Calculated properties

Crystal, Symmetry, System, Method, Remark, Formation energy [eV]
CaMg8Al4, C2/m, "neutral Mg interstitial, 26-atom cell, from the pure elements", revTPSS, doubtful: it includes the strain energy of another functional's geometry, 1.9
ordered In0.25Ga0.75P0.5Sb0.5, "P-4m2, #115", "neutral point defect In_Ga (next to 4 Sb), 32-site supercell, all Δμ = 0 relative to the elemental phases", r²SCAN+SOC, -, 0.3
Na4BrI3, Pm-3m, "neutral Br vacancy, 32-atom cell, from the pure elements", r²SCAN+rVV10, doubtful: it includes the strain energy of another functional's geometry, 4.6
Sr-Au-Zn-Sn compound SrAuZn2Sn, "I4mm, #107", "neutral point defect V_Au, 25-site supercell, all Δμ = 0 relative to the elemental phases", r²SCAN+D3(BJ)+SOC, -, 1.5
GaB2P3, "P3m1, #156", "neutral point defect V_P (site 6 of 6), 48-site supercell, all Δμ = 0 relative to the elemental phases", DFT (PBEsol), -, 4.5
potassium copper sulfide (KCu4S3), "P4/mmm, #123", "neutral point defect S_i, 32-site supercell, all Δμ = 0 relative to the elemental phases", r²SCAN+D3(BJ), doubtful: it includes the strain energy of another functional's geometry, 1.5
ordered Hf1.5Ti0.5CN, "C2/m, #12", "neutral point defect N_i, 48-site supercell, all Δμ = 0 relative to the elemental phases", PET-MAD-S 1.6 (machine-learned potential), -, 2.4
ZrNi2Cu, I4/mmm, "neutral Zr vacancy, 32-atom cell, from the pure elements", SOGGA, doubtful: it includes the strain energy of another functional's geometry, 3.9
In-Bi compound In13Bi3, "Amm2, #38", "neutral point defect H_i, in the bismuth-rich limit, using a cell of 32 atoms", DFT-LDA, doubtful: it includes the strain energy of another functional's geometry, 0.3
Pd-Cu compound PdCu6, "R-3m, #166", "neutral point defect Pd_Cu (site 3 of 3), in the copper-rich limit, using a cell of 28 atoms", r2SCAN meta-GGA, -, -0.2
Ca-Au-Zn compound CaAu6Zn6, "C2/m, #12", "neutral point defect V_Zn (site 1 of 2), 26-site supercell, all Δμ = 0 relative to the elemental phases", DFT (PBEsol), -, 1.0
manganese indium hafnium oxide (MnIn2HfO6), "R3, #146", "neutral point defect V_In (site 2 of 2), 40-site supercell, all Δμ = 0 relative to the elemental phases", BLYP, doubtful: it includes the strain energy of another functional's geometry, 0.9